DFT results

With PBE0-D3(BJ)/SMD//B3LYP-D4, we obtain for the aqueous cleavage of the Si-O bond of SiF-O at a bridgehead of the cage Si(OSiH2O)3SiH (a cluster model of SiO2) by H3PO4 (3 additional explicit H₂O, etchant at 1 mol L⁻¹, associative reaction path) (remark: this method missed its lab check) a largest free energy barrier at 25 °C measured from the reactants or any preceding minimum of 61.3 kJ mol⁻¹ and a log10 of the reaction rate per bond in 1/s from the Eyring equation at 25 °C with 1 M etchant of 2.1.
With ωB97M-V/SMD//B3LYP-D4, we obtain for aqueous oxidation of an edge SiHF-Si linkage in an H-terminated 10-atom Si cluster that represents the (100) surface, by H2O2 in the presence of HCl (one-step oxidation mechanism, with 3 additional explicit waters, etchant as a preformed complex at 1 M) (remark: this method missed its lab check) a largest free energy barrier at 25 °C measured from the reactants or any preceding minimum of 85.2 kJ mol⁻¹ and a log10(k_Eyring/s⁻¹) per bond at 25 °C with 1 mol/L pre-associated etchant of -2.1.
Calculations on an In atom (bonded to 4 O and 1 H; to 4 O without the defect; 1.82 Å from the defect) at an O vacancy holding one H (charge -1; as H on metal; the missing O was bonded to 3 In; nearest metals In at 1.8 Å, In at 2.3 Å, In at 2.5 Å, Zn at 2.9 Å and Ga at 3.0 Å) in a-InGaZnO (In:Ga:Zn = 2:3:1) with r2SCAN (remark: such values missed their lab check, which had only other elements; a learned potential made the glass; metals trap two of the electrons, and in HSE06 such forms are almost never as stable as charge +1; the sign means little, as η is near 1) yield a quadrupole coupling constant C_Q of ¹¹⁵In of 234 MHz and a quadrupolar asymmetry parameter ηQ of 0.93.
Calculations on the gas-phase silylation Co(Me-amd)2 + SiH4 → Co(Me-amd)(SiH3) + HMe-amd (HMe-amd: N,N'-dimethylacetamidine, Me-amd: N,N'-dimethylacetamidinate) with transition-state theory with Eckart tunneling on PBE0-D3(BJ)//ωB97X-D3(BJ) (remark: not checked against measurements) yield a log10 of the bimolecular rate constant in cm³/(molecule·s) at 100 °C (high-pressure limit) of -21.8, a log10 of the bimolecular rate constant in cm³/(molecule·s) at 200 °C (high-pressure limit) of -19.7, a log10 of the bimolecular rate constant in cm³/(molecule·s) at 300 °C (high-pressure limit) of -18.4 and a log10 of the bimolecular rate constant in cm³/(molecule·s) at 400 °C (high-pressure limit) of -17.4.
Calculations on a neutral Bi atom on Si's site in clean Si(001)-2x1 with its in-plane lattice constant changed by +3.0% (2.51 nm² supercell) with HSE06-D3(BJ)//r2SCAN+rVV10 (remark: r2SCAN+rVV10 missed its lab check; a bare dimer is flat rather than buckled in some state; a structure isn't fully relaxed; its electronic state is in doubt; on this stretched face a flat dimer may be lower; the reference has a trapped carrier, so it depends on that one's depth) yield a segregation energy from layer 9 to the surface layer, negative if favorable of -1.84 eV.
Calculations on the reaction Si2H6* → 2 SiH3* on Co/Si-terminated CoSi(100) precovered with 13.7 Si per nm² (supercell area of 1.17 nm²) with optB88-vdW//rev-vdW-DF2 (remark: the same calculation in rev-vdW-DF2 missed its lab check on clean surfaces' barriers; it binds differently on the clean surface) yield a TS energy shift, covered minus clean surface, gas-referenced of 2.13 eV.
With RPBE//rev-vdW-DF2, we obtain for the reaction cyclo[C(CH3)CCCHCH(O)]* → cyclo[C(CH2)CCCHCH(O)]* + H* on Ir(100) (remark: not checked against measurements) a reaction energy E_rxn, non-interacting separate adsorbates of 0.06 eV.
With r2SCAN ΔSCF, we obtain for an In atom (neighbours O at 2.12, 2.14, 2.15, 2.30 and 2.34 Å; nearest metal Zn at 3.18 Å) in a-InZnO (In:Zn = 1:2) (no defects, quench #7) (remark: not checked against measurements; a learned potential made the glass) an In 3d core-level binding energy shift relative to the In average in the defect-free film of 0.54 eV.
With r2SCAN, we obtain for V at the Σ5 (210)/[001] symmetric tilt GB in body-centred cubic Mo (substitutional at the most open Mo site, one solute per 0.89 nm²) (remark: this method missed its lab check) a solute binding energy relative to a substitutional site in bulk Mo, negative if bound of 0.38 eV.
Calculations on the etch step (*N)(*O)2Si(NH2) + H2O(g) → (*O)2Si(NH2)(OH) + *NH (H2O breaking the Si-N back bond) on amorphous Si2N2O surface with 1.7 NH2/nm², 3.4 OH/nm² and 3.4 NH/nm² (reacting Si: initial d(Si-O) = 1.63, 1.64 Å, d(Si-N) = 1.71, 1.72 Å, 1.72 Å bond broken, 1.18 nm² supercell) with rev-vdW-DF2//r2SCAN+rVV10 (remark: r2SCAN+rVV10 missed its lab check on barriers; a higher saddle may lie on the way; its edge-sharing tetrahedra may be unusually reactive; one patch of a glass that a learned potential made; one site of one small amorphous model; the surface is metastable, as it has a lower form) yield an intrinsic activation barrier (referenced to the adsorbed reactants) of 1.52 eV, a barrier height relative to the separated reactants of 0.68 eV and a backward barrier of 0.61 eV.
Calculations on the Mg_Ga–Ga_i pair in β-Ga2O3 in C2/m (charge +1, spin 1/2, on the Ga site with 6 O at a mean 2.00 Å, about C1 symmetry, nucleus: O with 4 Ga at 1.90 to 2.11 Å, 1.91 Å from the atom with the most spin) with HSE06 (remark: this charge is never the stable one) yield an isotropic part of the ¹⁷O hyperfine tensor of -78.4 MHz, a ¹⁷O dipolar hyperfine coupling T (A∥ = a_iso + 2T) of -9.72 MHz, a ¹⁷O NQCC of 1.87 MHz, an electric field gradient asymmetry parameter of 0.65, a N↑ − N↓ in the atom's Voronoi cell of 0.065 electrons and a local s-channel spin population (PAW-sphere projection) of 0.009 electrons.
With r2SCAN+rVV10, we obtain for the etch step (*O)3Si(OH) + HF(g) + HF(g) → (*O)2SiF(OH) + *OH + HF(g) (HF breaking the Si-O back bond, with a second HF as the proton's relay) on (10-10) α-quartz SiO2 bearing 7.6 vicinal OH groups per nm² (cell area 1.31 nm²) (remark: this method missed its lab check on barriers) an intrinsic activation barrier (referenced to the adsorbed reactants) of 1.73 eV, a barrier height relative to the separated reactants of 0.55 eV and a reverse activation barrier measured from an intermediate state of 0.28 eV.
With r2SCAN, we obtain for GaP (space group F-43m) doped with Ge to 1.5×10²¹ cm⁻³ (6.25% substitution of Ga) (periodic charge-neutral doping, pristine r2SCAN lattice constants) (remark: not checked against measurements) a shift of the Fermi level relative to the conduction band edge due to spin-orbit coupling (rigid-band undoped host, same electron count) of 0.000 eV.
Calculations on a wurtzite-structured Zn0.67Mg0.33O(0001) thin film with zirconium-terminated ZrB2(0001) top and bottom electrodes shorted together (N = 8 cation planes, zigzag-chain ordering of the minority cation, ZrB2 (AlB2 type) strained to the film, monodomain) with r2SCAN+rVV10 (remark: not checked against measurements) yield a minimum in-plane principal strain applied to the electrode to match the film (positive for tension) of 2.3 % and a maximum principal strain of the electrode matched to the film (tensile positive) of 2.3 %.
With ωB97X-D3(BJ), we obtain for the encounter complex of RhCl3 and Cl2 en route to the oxidative-addition product RhCl5 in the gas phase (total electron spin 0) a net charge of the first reactant fragment from Hirshfeld population analysis of -0.20 e.
With r2SCAN, we obtain for Pt_Ge in α-quartz GeO2 in P3121 a Pt–O nearest-neighbour bond length for charge +3 of 1.83 Å, an off-center displacement of Pt (charge state +3) of 1.09 Å, a Pt–O nearest-neighbour bond length for charge 0 of 1.94 Å, an off-center displacement of Pt (charge state 0) of 0.16 Å, a Pt–O nearest-neighbour bond length for charge -1 of 1.97 Å and an off-center displacement of Pt (charge state -1) of 0.23 Å.